DFT results

r2SCAN meta-GGA run on NaLaRu2O6 (space group #155) finished: theoretical density = 6.54 g/cc, energy relative to competing phases = 24 meV atom⁻¹, cohesive energy = 5.40 eV/atom, DOS at EF = 0.30 per eV per atom
PBEsol+DMFT at 600 K run on perovskite KNiF3 (space group Pm-3m), double counting: following, kelvin: 600 finished: DMFT magnetic-ion character of the band-edge states (lesser of the two edge values, 0 if there is no gap or a broad band defines it) = 87 %
r²SCAN+rVV10 run on Ag2BaGeTe4 (space group #23) finished: formation energy from the elements = -0.6 eV/atom
r2SCAN meta-GGA run on ZrCo6Ge6 (space group P6/mmm) finished: formation energy from the elements = -0.2 eV/atom
r²SCAN+rVV10 run on LiAl(CO3)2 (space group #148) finished: B0 = 95 GPa
r2SCAN meta-GGA run on SrFe2OSe2 (space group #59) finished: computed band gap = 0.6 eV
r2SCAN meta-GGA run on pyrite FeS2 (space group Pa-3), no spin finished: B0 = 156 GPa; vs observed: FeS2 (pyrite, Pa-3): bulk modulus = 140 GPa (298 K)
r²SCAN+U run on La2MnAlO6 (space group #12) finished: theoretical density = 6.52 g/cc, energy relative to competing phases = 28 meV atom⁻¹
HSEsol run on CsNbBr3Cl3 (space group #160) finished: magnetic moment per atom = 0.0 μB/atom
r²SCAN+U run on CsFe2O4 (space group P-1) finished: largest local moment = 3.97 μB, spontaneous magnetization = 0.00 T, energy gain of the FM state over the most stable alternative spin configuration = -59 meV per magnetic atom
r2SCAN meta-GGA run on CaPbO3 (space group #62) finished: theoretical density = 7.17 g/cc, energy relative to competing phases = 17 meV atom⁻¹, cohesive energy = 4.63 eV/atom
r²SCAN+U run on CaMnO3 (space group #70) finished: volume per atom = 12 Å^3/atom